At the HSE06 level, the (11-20) surface of CuGa4Ir2Sr (R-3m) (t_film = 4.2 Å) shows a calculated band gap of 0.00 eV.
According to r2SCAN, Ca replacing Mg (CaMg) in AuInMg2 (P4/mmm) (on 1 of 16 sublattice sites) has a unit-cell edge length a of 3.276 Å, a c lattice constant of 7.651 Å, a mean dopant-site bond length (CN = 13) of 3.187 Å and a change in average atomic volume of 1.852 %.
At the r2SCAN+SOC level, the (110) surface of Si4TaW (P4/mmm) (t_film = 4.6 Å) shows a work function Φ of 4.42 eV.
At the r2SCAN level, the (010) surface of La6BiSe5 (C2/m) (6.5 Å film) shows a work function Φ of 2.18 eV.